tetragonal zirconium(IV) oxide, W_{Zr} / r2SCAN with HSE06 band edges (remark: spin-orbit coupling matters here, and is left out; less sure for a partly filled d or f shell; the host's gap may be too narrow) / double donor level (2+/+) above E_v 3.42 eV / double donor level (2+/+) below E_c 2.28 eV / donor level (+/0) above E_v 3.81 eV / donor ionization energy (+/0) 1.90 eV / transition level (0/4-) above E_v 4.99 eV / transition level (0/4-) below E_c 0.72 eV
β-trisilicon tetranitride, Ptᵢ, in its lowest form at each charge / DD-r2SCAN (remark: not checked against measurements) / donor level (+/0) above E_v 2.50 eV / pressure coefficient of the (+1/0) transition level relative to the valence band maximum -1 meV/GPa / d(E_C − E_T)/dp, +1/0 level 15 meV/GPa
2H-MoS2 (space group P63/mmc), interstitial Ru / G₀W₀@r2SCAN + r2SCAN+rVV10 relaxation energies (remark: a lower state may be missing; less sure for a partly filled d or f shell; a charge may not be stable; not converged with the cell's size; not checked against measurements) / double acceptor level (-/2-) above E_v 1.28 eV
Pt on Te's site in free-standing monolayer 2H-MoTe2 / rev-vdW-DF2 (remark: such values missed their lab check) / donor level (+/0) above E_v -0.19 eV / donor ionization energy (+/0) 1.30 eV / ε(+1/0) vs. vacuum -5.27 eV / acceptor ionization energy (0/-) 1.12 eV / acceptor level (0/-) below E_c -0.02 eV / ε(0/-1) vs. vacuum -3.96 eV
N_O in amorphous In-Ga-Zn-O (In:Ga:Zn = 1:3:2), mean over sites / r2SCAN meta-GGA (remark: a learned potential made the glass; not checked against measurements, and a related check on crystals missed) / transition level (+/-) above E_v 0.69 eV
rhombohedral germanium(II) telluride, Br_{Te} / DD-RSH-CAM + a hydrogenic model with r2SCAN's band mass (remark: spin-orbit coupling matters here, and is left out; this method missed its lab check) / donor level (+/0) above E_v 0.55 eV / donor ionization energy (+/0) 0.00 eV
trigonal lithium metaniobate, W_{Li} / r2SCAN with HSE06 band edges (remark: spin-orbit coupling matters here, and is left out; less sure for a partly filled d or f shell; a charge may not be stable; the host's gap is unsure) / transition level (4+/3+) above E_v 3.59 eV / transition level (4+/3+) below E_c 1.44 eV / triple donor level (3+/2+) above E_v 3.71 eV / triple donor level (3+/2+) below E_c 1.32 eV / double donor level (2+/+) above E_v 3.81 eV / double donor level (2+/+) below E_c 1.22 eV
Co on N's site in free-standing monolayer h-BN / r2SCAN+rVV10 + SOC (remark: such values missed their lab check) / donor level (+/0) above E_v 0.50 eV / ε(+1/0) vs. vacuum -5.54 eV / acceptor ionization energy (0/-) 4.25 eV / ε(0/-1) vs. vacuum -1.79 eV
wurtzite gallium mononitride, V_{N}, in its lowest form at each charge / DD-r2SCAN (remark: not checked against measurements) / transition level (3+/+) above E_v 0.52 eV / pressure coefficient of the (+3/+1) transition level relative to the valence band maximum -40 meV/GPa / d(E_C − E_T)/dp, +3/+1 level 78 meV/GPa
ordered Ge₀.₂₅Si₀.₇₅ (space group P4̄m2), Ni_{Si}, an ordered alloy, on the 1c site with 4 Si neighbours at a mean 2.36 Å / r2SCAN with HSE06 band edges (remark: less sure for a partly filled d or f shell; this method missed its lab check) / acceptor ionization energy (0/-) 0.52 eV / acceptor level (0/-) below E_c 0.40 eV
2H-molybdenum(IV) selenide (space group P6₃/mmc), Zr_{Mo} / DD-RSH-CAM (remark: less sure for a partly filled d or f shell) / double acceptor level (-/2-) above E_v 0.68 eV / double acceptor level (-/2-) below E_c 0.70 eV
Bi adatom on free-standing monolayer 2H-WSe₂ / r2SCAN+rVV10 + SOC (remark: its spin or shape changed in this method; such values missed their lab check) / donor level (+/0) above E_v -0.11 eV / donor ionization energy (+/0) 1.52 eV / ε(+1/0) vs. vacuum -5.20 eV
monoclinic hafnium(IV) oxide (space group P2₁/c), Sc_{Hf} / r2SCAN with HSE06 band edges + a polaron self-interaction correction (remark: less sure for a partly filled d or f shell; a charge may not be stable; the host's gap may be too narrow; this method missed its lab check) / donor level (+/0) above E_v 0.62 eV / donor ionization energy (+/0) 5.06 eV / acceptor ionization energy (0/-) 0.81 eV / acceptor level (0/-) below E_c 4.88 eV
alpha-Al2O3 (space group R-3c), Re on Al's site / r2SCAN with HSE06 band edges (remark: spin-orbit coupling matters here, and is left out; less sure for a partly filled d or f shell; an unsure finite-size correction; the host's gap may be too narrow) / triple donor level (3+/2+) above E_v 1.29 eV / triple donor level (3+/2+) below E_c 6.82 eV
ordered Hf₀.₅Zr₀.₅O₂ (space group P1̄), Zn_{Zr}, an ordered alloy / r2SCAN with HSE06 band edges + a polaron self-interaction correction (remark: a charge may not be stable; the host's gap may be too narrow; the carriers probably lie mostly on the host's atoms) / acceptor ionization energy (0/-) 1.17 eV / acceptor level (0/-) below E_c 4.21 eV / double acceptor level (-/2-) above E_v 1.28 eV / double acceptor level (-/2-) below E_c 4.10 eV
vanadium on W's site beside a vacancy of S in free-standing monolayer 2H-WS2 / dielectric-dependent range-separated hybrid r2SCAN (remark: such values missed their lab check) / double acceptor level (-/2-) above E_v 3.01 eV / double acceptor level (-/2-) below E_c -0.09 eV / ε(-1/-2) vs. vacuum -3.42 eV
low quartz (silicon(IV) oxide), Naᵢ, net spin 1 μB at charge 0 and 0 μB at charge -1, in a metastable form at charge -1 / r2SCAN meta-GGA (remark: one charge is never the lowest (negative U); this method missed its lab check) / acceptor ionization energy (0/-) 5.74 eV / acceptor level (0/-) below E_c 0.87 eV
CuAu-ordered Ga₀.₅Al₀.₅As (space group P4̄m2), Se_{As}, an ordered alloy / DD-RSH-CAM (remark: a charge may not be stable; this method missed its lab check) / transition level (+/-) above E_v 2.00 eV / transition level (+/-) below E_c 0.03 eV
interstitial oxygen in amorphous indium zinc oxide (In:Zn = 1:2), at a site where it rests at charge 0 as a peroxide ion, with O bonded to Zn at 1.97 Å, In at 2.09 Å, and O bonded to Zn at 2.06 Å, Zn at 2.12 Å, Zn at 2.18 Å / HSE06 hybrid DFT (remark: a learned potential made the glass; not checked against measurements, and a related check on crystals missed; one site in one model) / transition level (0/2-) above E_v 1.60 eV
an adatom of C on free-standing monolayer 1T-SnS2 / r2SCAN+rVV10 (remark: the same atoms are lower as another defect; such values missed their lab check) / acceptor ionization energy (0/-) 2.18 eV / acceptor level (0/-) below E_c -0.23 eV / ε(0/-1) vs. vacuum -4.93 eV
substitutional Se on the Ga site in freestanding GaSe monolayer / rev-vdW-DF2 (remark: such values missed their lab check) / double acceptor level (-/2-) above E_v 2.43 eV / double acceptor level (-/2-) below E_c -0.57 eV / ε(-1/-2) vs. vacuum -3.58 eV
bixbyite diindium trioxide (space group Ia3̄), Auᵢ / DD-RSH-CAM (remark: a lower state may be missing; spin-orbit coupling matters here, and is left out; less sure for a partly filled d or f shell; the carriers may be the host's own; a charge may not be stable; the host's gap may be too wide; this method missed its lab check) / transition level (4+/3+) above E_v 1.14 eV / transition level (4+/3+) below E_c 2.53 eV
4H-carborundum (space group P6₃mc), Feᵢ / HSE06 hybrid DFT (remark: a lower state may be missing; less sure for a partly filled d or f shell; a charge may not be stable; the host's gap may be too narrow; this method missed its lab check) / double acceptor level (-/2-) above E_v 2.88 eV / double acceptor level (-/2-) below E_c 0.26 eV
additional ruthenium atom in the amorphous In₂O₃ matrix, mean over cells' lowest sites / DD-PBE0 on r2SCAN geometries (remark: not checked against measurements; a learned potential made the glass; charge or spin leaves the guest in some cells; an electronic state is unsure; inside a band) / acceptor ionization energy (0/-) 3.78 eV